crystal	theory	remark	result
gold (111) on top of boron arsenide (110)	r2SCAN+rVV10	this method failed its lab check	work of separation 1.45 J/m²; work of adhesion (at most twice the metal's surface energy) 1.45 J/m²; contact angle 80 degrees
tetragonal tin dioxide (100) grown on cubic magnesium aluminate (110)	r2SCAN+rVV10	-	work of separation 2.06 J/m²; shortest distance across 1.84 Å; interface dipole 0.47 eV
cubic SiC2N4 (111) grown on rhombohedral aluminum fluoride (0001)	r2SCAN+rVV10	-	work of separation 1.10 J/m²; shortest distance across 1.70 Å; interface dipole -1.70 eV
hexagonal dihafnium sulfide (0001) grown on trigonal tellurium (10-10)	r2SCAN+rVV10	this method failed a lab check: work of separation	work of separation 3.37 J/m²